DFT results

Y4CuIn3 in P4/mmm | r2SCAN | C11: 90.7 GPa | C12: 48.0 GPa | C13: 53.8 GPa | C33: 92.1 GPa | C44: 47.3 GPa | C66: 42.8 GPa
SrPt(SO4)2 in C2/m | r2SCAN (remark: elastically unstable) | C46: -1.5 GPa
Ba2GaGeN in P21/m | r2SCAN+rVV10 | C44: 28.8 GPa | C55: 25.4 GPa | C66: 18.8 GPa | C15: 1.5 GPa | C25: 0.7 GPa | C35: 9.3 GPa
BaSrCa2Pd in P4/mmm | r2SCAN | C11: 37.2 GPa | C12: 15.1 GPa | C13: 13.8 GPa | C33: 39.4 GPa | C44: 10.8 GPa | C66: 12.7 GPa